DFT results

Mn3GeH (Pm-3m, cubic), element: H; r2SCAN; avg. E_bind of H in the lattice 0.19 eV atom⁻¹; relative volume increase over the lattice with all hydrogen extracted 2.9 %; ΔE vs. competing phases (all H extracted) 16 meV per atom; abs(ΔV/V_empty) on insertion of its H 2.9 %; mean hydrogen binding energy 0.19 eV